Simulation summary

Formula; Symmetry; System; Method; Result
Na₂Cu₂(P₂O₇)F₂; C2/c; -; PBEsol+U; "vibrational frequency with the highest IR intensity 1044 1/cm; integrated IR intensity (strongest peak) 1393 km/mol; total IR intensity 7117 km/mol; highest polar LO phonon frequency 1210 1/cm"
Fe(H2PO4)2·2H2O; P21/c; -; r2SCAN+U+rVV10; specific heat capacity at constant volume cV (T = 298 K) 0.898 J g⁻¹ K⁻¹
ramsdellite-type titanium(IV) oxide; -; electrons in the conduction band; HSE06 + spin-orbit coupling; "(S²σ/τ)_max at T = 300 K 16 ×10¹⁰ W/(m K² s); (S²σ/τ)_max at T = 600 K 38 ×10¹⁰ W/(m K² s); (S²σ/τ)_max at T = 900 K 50 ×10¹⁰ W/(m K² s)"
Ba3La4O9; R3; -; DFT-r2SCAN; "√⟨u²⟩ per Cartesian component for Ba at 0 K 0.042 Å; √⟨u²⟩ per Cartesian component for La at 0 K 0.034 Å; √⟨u²⟩ per Cartesian component for O at 0 K 0.071 Å"